Simulation summary

SnHgNi$_2$ [P-6m2, No. 187] by PBEsol -> unit-cell edge length a 5.258 Å, c-axis lattice parameter 8.442 Å, density 10.76 g cm⁻³, average nearest-neighbor distance 2.589 Å
TiHfPbSrO$_6$ [Pm, No. 6], at 6 GPa by r2SCAN -> unit-cell edge length a 4.001 Å, lattice parameter b 3.976 Å, c-axis lattice parameter 7.996 Å, density 8.055 g cm⁻³, average nearest-neighbor distance 2.056 Å, average nearest-neighbor distance at the 4-coordinate Sr site 2.656 Å
Sn$_2$Cu$_2$AgNi$_3$ [Cmmm, No. 65] by PBE -> unit-cell edge length a 7.945 Å, lattice parameter b 14.66 Å, c-axis lattice parameter 3.979 Å, density 9.295 g cm⁻³, average nearest-neighbor distance 2.633 Å, minimum distance from Sn to its nearest neighbors 2.579 Å
Zr2TiNiSi4 [Pm], -2% uniaxial strain along [010] by PBE -> unit-cell edge length a 5.222 Å, lattice parameter b 3.683 Å, c-axis lattice parameter 6.502 Å, density 5.363 g cm⁻³, average nearest-neighbor distance 2.498 Å, minimum distance from Zr to its nearest neighbors 2.682 Å
SnSiGe$_2$ [P6$_3$mc, No. 186], -0.8% biaxial strain in the (0001) plane by PBEsol -> unit-cell edge length a 4.090 Å, c-axis lattice parameter 13.60 Å, density 4.924 g cm⁻³, average nearest-neighbor distance 2.471 Å, minimum distance from Ge to its nearest neighbors 2.423 Å, distance from Ge to its farthest first-shell neighbor 2.632 Å
Ni$_2$H [R-3m, No. 166], -0.5% uniaxial strain along [0001] by PBE -> unit-cell edge length a 2.566 Å, c-axis lattice parameter 12.50 Å, density 8.276 g cm⁻³, average nearest-neighbor distance 1.830 Å, minimum distance from H to its nearest neighbors 1.830 Å, distance from H to its farthest first-shell neighbor 1.830 Å
In$_9$Cr$_4$Tb$_{11}$ [Cmmm, No. 65] by PBE -> unit-cell edge length a 14.71 Å, lattice parameter b 22.09 Å, c-axis lattice parameter 3.722 Å
In$_6$PAs$_4$Sb [Pm, No. 6], +1% biaxial strain in the (001) plane by r2SCAN -> unit-cell edge length a 7.611 Å, lattice parameter b 4.392 Å, c-axis lattice parameter 10.60 Å, density 5.351 g cm⁻³, average nearest-neighbor distance 2.640 Å, minimum distance from As to its nearest neighbors 2.626 Å
AgAu$_3$Pd$_2$ [C2/m, No. 12], -0.5% biaxial strain in the (001) plane by r2SCAN -> unit-cell edge length a 4.946 Å, lattice parameter b 8.593 Å, c-axis lattice parameter 4.938 Å, density 15.28 g cm⁻³, average nearest-neighbor distance 2.848 Å, minimum distance from Au to its nearest neighbors 2.843 Å
Cd$_3$Ta [Pm-3m, No. 221] by r2SCAN -> unit-cell edge length a 4.264 Å, density 11.10 g cm⁻³, average nearest-neighbor distance 3.015 Å, minimum distance from Cd to its nearest neighbors 3.015 Å, distance from Cd to its farthest first-shell neighbor 3.015 Å
Ni$_4$CoSi$_{10}$ [I4/mmm, No. 139], -0.5% biaxial strain in the (001) plane by PBE -> unit-cell edge length a 3.816 Å, c-axis lattice parameter 27.25 Å, density 4.809 g cm⁻³, average nearest-neighbor distance 2.332 Å, minimum distance from Si to its nearest neighbors 2.322 Å, distance from Si to its farthest first-shell neighbor 2.743 Å
Fe$_3$Mn$_4$PrO$_{12}$ [Im-3, No. 204] by PBE+U -> unit-cell edge length a 7.534 Å
HfZrTiSiO8 [I-4m2], -1% biaxial strain in the (110) plane by PBE -> unit-cell edge length a 6.750 Å, c-axis lattice parameter 6.152 Å, density 5.613 g cm⁻³, average nearest-neighbor distance 1.790 Å, minimum distance from Si to its nearest neighbors 1.645 Å, distance from Si to its farthest first-shell neighbor 1.645 Å
Pb$_2$TlIr$_2$ [P-3m1, No. 164], +1.2% uniaxial strain along [0001] by PBEsol -> unit-cell edge length a 4.676 Å, c-axis lattice parameter 5.652 Å, density 15.57 g cm⁻³, average nearest-neighbor distance 2.824 Å, minimum distance from Pb to its nearest neighbors 2.819 Å, distance from Pb to its farthest first-shell neighbor 3.320 Å
Ga$_2$YLaO$_6$ [P4/mmm, No. 123], at 6 GPa by PBE -> unit-cell edge length a 5.429 Å, c-axis lattice parameter 3.830 Å, density 6.813 g cm⁻³, average nearest-neighbor distance 2.074 Å, minimum distance from Ga to its nearest neighbors 1.915 Å, distance from Ga to its farthest first-shell neighbor 1.920 Å
TiPt3Si4 [Pm], -2.25% biaxial strain in the (001) plane by r2SCAN -> unit-cell edge length a 5.419 Å, lattice parameter b 3.486 Å, c-axis lattice parameter 6.343 Å, density 10.33 g cm⁻³, average nearest-neighbor distance 2.439 Å, minimum distance from Si to its nearest neighbors 2.393 Å
PbGeCSi [R3m, No. 160], at 4 GPa by PBEsol -> unit-cell edge length a 3.100 Å, c-axis lattice parameter 24.59 Å, density 7.786 g cm⁻³, average nearest-neighbor distance 2.170 Å, minimum distance from Si to its nearest neighbors 1.847 Å, distance from Si to its farthest first-shell neighbor 1.847 Å
RuPbO$_4$ [P-42$_1$m, No. 113] by PBEsol -> unit-cell edge length a 4.727 Å, c-axis lattice parameter 6.646 Å, density 8.324 g cm⁻³, average nearest-neighbor distance 1.968 Å, minimum distance from Ru to its nearest neighbors 1.928 Å, distance from Ru to its farthest first-shell neighbor 1.987 Å
CdI2-type HfS$_2$, -2% biaxial strain in the (0001) plane by PBE+D3(BJ) -> unit-cell edge length a 3.526 Å, c-axis lattice parameter 5.796 Å, density 6.455 g cm⁻³, average nearest-neighbor distance 2.521 Å, minimum distance from S to its nearest neighbors 2.521 Å, distance from S to its farthest first-shell neighbor 2.521 Å; vs measured: unstrained HfS2 (CdI2 type, P-3m1): a = 3.635 Å; unstrained HfS2 (P-3m1): density = 6.03 g/cm³
TaNbV2O10 [Pm], -1% uniaxial strain along [010] by PBE -> unit-cell edge length a 4.028 Å, lattice parameter b 3.696 Å, c-axis lattice parameter 12.52 Å, density 4.773 g cm⁻³, average nearest-neighbor distance 1.785 Å, minimum distance from Ta to its nearest neighbors 1.835 Å
W$_3$Nb$_3$C$_5$ [Cm, No. 8] by PBE -> unit-cell edge length a 5.410 Å, lattice parameter b 9.432 Å, c-axis lattice parameter 5.387 Å, density 11.45 g cm⁻³, average nearest-neighbor distance 2.120 Å, β (conventional cell) 110.0 °
CoNi3Si8 [C2/m], +0.75% biaxial strain in the (010) plane by PBE -> unit-cell edge length a 12.78 Å, lattice parameter b 3.811 Å, c-axis lattice parameter 6.658 Å, density 4.784 g cm⁻³, average nearest-neighbor distance 2.332 Å, minimum distance from Si to its nearest neighbors 2.324 Å
ZnSiN$_2$ [P2$_1$/c, No. 14] by PBE -> unit-cell edge length a 5.373 Å, lattice parameter b 6.272 Å, c-axis lattice parameter 5.311 Å, density 4.512 g cm⁻³, average nearest-neighbor distance 1.818 Å, β (conventional cell) 92.45 °
NbScO$_4$ [P-4m2, No. 115], at 2 GPa by PBE -> unit-cell edge length a 3.506 Å, c-axis lattice parameter 5.231 Å, density 5.213 g cm⁻³, average nearest-neighbor distance 2.013 Å, minimum distance from Nb to its nearest neighbors 1.973 Å, distance from Nb to its farthest first-shell neighbor 1.973 Å
ZnHg$_2$Te$_3$ [C2, No. 5], +0.5% uniaxial strain along [001] by PBEsol -> unit-cell edge length a 7.438 Å, lattice parameter b 4.562 Å, c-axis lattice parameter 10.10 Å, density 8.239 g cm⁻³, average nearest-neighbor distance 2.687 Å, minimum distance from Hg to its nearest neighbors 2.730 Å
Dy3V2B2C3 [I4/mmm] by PBE -> unit-cell edge length a 3.565 Å, c-axis lattice parameter 22.01 Å
TiZrGe$_2$Si$_2$ [P2, No. 3], -0.5% biaxial strain in the (001) plane by r2SCAN -> unit-cell edge length a 5.022 Å, lattice parameter b 8.614 Å, c-axis lattice parameter 5.112 Å, density 5.868 g cm⁻³, average nearest-neighbor distance 2.640 Å, minimum distance from Zr to its nearest neighbors 2.674 Å
Hg$_4$ICl$_7$ [Pm, No. 6] by LDA (remark: doubtful) -> unit-cell edge length a 8.352 Å, average nearest-neighbor distance at the 9-coordinate Hg site 3.135 Å
monoclinic GaInO$_3$ [C2/m, No. 12], at 10 GPa by PBE -> unit-cell edge length a 12.77 Å, lattice parameter b 3.220 Å, c-axis lattice parameter 5.982 Å, density 6.422 g cm⁻³, average nearest-neighbor distance 1.896 Å, minimum distance from O to its nearest neighbors 1.825 Å
AlIn$_3$N$_3$As [P3m1, No. 156] by PBEsol -> unit-cell edge length a 3.539 Å, c-axis lattice parameter 12.26 Å, density 6.099 g cm⁻³, average nearest-neighbor distance 2.124 Å
Mo2SSe2Te [P3m1] by PBE+D3(BJ) -> unit-cell edge length a 3.298 Å, c-axis lattice parameter 12.79 Å, density 7.024 g cm⁻³, average nearest-neighbor distance 2.521 Å, minimum distance from S to its nearest neighbors 2.413 Å, distance from S to its farthest first-shell neighbor 2.413 Å
Pb4Se3Te [C2/m], +0.75% biaxial strain in the (100) plane by PBEsol -> unit-cell edge length a 14.40 Å, lattice parameter b 4.408 Å, c-axis lattice parameter 7.627 Å, density 8.313 g cm⁻³, average nearest-neighbor distance 3.081 Å, minimum distance from Se to its nearest neighbors 3.062 Å